DFT results

compound; space group; method; remark; E_mix (ref. ZnGeTe and ZnGeSe, both P3m1) [meV/atom]
Zn4Ge4TeSe3; P3m1; DFT-HSE06; doubtful: the cell and its end members may not have kept one structure; -11.39